Computed values

Task: estimate the r2SCAN, harmonic result for B1 niobium carbide (at: L).
Answer: min ω_opt(Γ) (r2SCAN, < 0 if imaginary) 512 cm-1, highest zone-centre mode frequency from r²SCAN, neglecting LO–TO splitting 512 cm-1, softest cell-doubling zone-boundary phonon in r2SCAN (imaginary frequencies given as negative) 87 cm-1, r2SCAN imaginary soft-mode frequency (most negative value, 0 if none) 0 cm-1, r²SCAN maximum phonon frequency ω_max 649 cm-1 and centre of gravity of the r²SCAN vibrational density of states 376 cm-1
Experiment gives NbC (Fm-3m) a zone-centre TO phonon of 17 THz (zone-centre optical mode, TO and LO not distinguished).

Task: estimate the r2SCAN+rVV10 result for hexagonal U3ZrSb5 [P63/mcm, No. 193].
Answer: V/N 26.0 Å³ per atom

Q: What does HSE06 give for orthorhombic Na3ReO2N2 [Fmm2, No. 42]?
A: The computed smallest valence-to-conduction band separation at the same k-point is 3.94 eV.

Task: estimate the r2SCAN+rVV10 result for tetragonal Sr2Lu5As5 [I4/mmm, No. 139].
Answer: V/N 27.6 Å³ per atom

Task: estimate the r²SCAN result for RbLiO [P4/nmm].
Answer: heat of formation -1.39 eV atom⁻¹

Q: What does r2SCAN+rVV10 give for KNaTe2 [P63/mmc]?
A: The heat of formation is -0.89 eV atom⁻¹.

Task: estimate the r2SCAN+rVV10 result for orthorhombic Cs2AuP [Cmcm, No. 63].
Answer: computed smallest valence-to-conduction band separation at the same k-point 1.00 eV

Task: estimate the HSE06 result for orthorhombic sodium tetrafluoroborate.
Answer: heat of formation -3.10 eV atom⁻¹
Experiment gives NaBF4 (Cmcm) a formation enthalpy of -1844.7 kJ/mol (298 K).

Task: estimate the HSE06 result for rhombohedral MgGa4N4 [R3m, No. 160].
Answer: V/N 11.6 Å³ per atom

Q: What does r²SCAN give for monoclinic La2O2(C4O4) [C2/m, No. 12]?
A: The heat of formation is -1.94 eV atom⁻¹.

Q: What does r²SCAN give for Na2PbSnO3 [R3]?
A: The heat of formation is -1.43 eV atom⁻¹.

Task: estimate the r2SCAN+rVV10 result for hexagonal LiZnSi [P-6m2, No. 187].
Answer: ωp (maximum over directions) 4.68 eV and plasma frequency spread Δωp (max − min) 1.90 eV